DFT results

## zircon-type ZrSiO4, C atom occupying a Si lattice site (CSi)
HSE06 hybrid DFT results
remark: the carriers may be the host's own; a charge may not be stable; the host's gap may be too narrow
transition level above valence band (+2/+1): 0.74 eV
transition level below conduction band (+2/+1): 5.72 eV

## aqueous reaction of water with the AlN model cluster Al(OH)2(H2O)-NHAl(OH)2(H2O) that breaks the Al–N bond, 3 further explicit waters, in pure water, hydrolysis
r2SCAN-D4/SMD//B3LYP-D4 results
remark: this method missed its lab check; the metal has fewer neighbors than in many solids, so may react far more easily than its film; the metal may hold too few waters; ωB97M-V's barriers on metals are below measured ones; forms with a further bridge, which can be much lower, were left out
Gibbs energy barrier at 25 °C (largest rise from the reactants or any minimum reached first): 51.2 kJ/mol
log10 of the Eyring rate per bond in s⁻¹ (25 °C, in pure water): 3.8